Within DFT-LDA, a sheet of Zr2SSeTe2 in Pm (2 layers) is found to have an electron work function of 5.10 eV. Within GGA-PBEsol, intermetallic LaYRuCu in F-43m is found to have an average DOS within approximately ±0.2 eV of the Fermi level of 0.666 states/eV per atom, an average electron speed at the Fermi level of 4.603 10⁵ m/s, a G_VRH of 24.74 GPa, a VRH Young's modulus of 68.05 GPa, an elastic constant C11 of 131.0 GPa and an elastic constant C12 of 70.90 GPa. Within TASK, strontium tin sulfide (Sr₄SnS₅) in I4/m (remark: doubtful) is found to have a 589 nm reflectivity of 21.71 %, an optical constant n at 589 nm of 2.745 and a k (589 nm) of 0.008. A Va(P)× center (site 4 of 4) in GaAl₅P₄As₂ in P3m1 (supercell of 36 atoms) was studied in r²SCAN, where its maximum site-projected spin moment equals 0.105 μ_B. A two-dimensional structure of As₂Se₃ (diarsenic triselenide) in P-3m1 (thickness 1 layer) was studied in MS1, where its electron affinity χ equals 4.49 eV. Within WC, a Va(N)× center (site 2 of 2) in Ga₄N₃P in I-42m (supercell size: 32 atoms, reference: pure elements) (remark: doubtful: it includes the strain energy of another functional's geometry) is found to have a ΔEf of 2.47 eV. Within r²SCAN, the (001) surface plane of BaHfS₃ (barium hafnium sulfide) in Pnma (6.9 Å slab) (remark: doubtful: the cells may differ in a second way, such as a distortion that only some of them made, so their differences needn't come from the stated change) is found to have an ionization potential of 6.24 eV. A Zn(Ir)× center in intermetallic Sc₄IrNi₂Zn in R-3m (supercell of 32 atoms) was studied in rMS-RPBEl, where its average DOS within approximately ±0.4 eV of the Fermi level equals 0.642 states/eV per atom.